Computed values

When MoCaPb₂O₆ (Fm-3m) is calculated with SevenNet-0 (machine-learned potential), the lowest ω_opt(Γ) (< 0 if imaginary) is -194.8 cm⁻¹.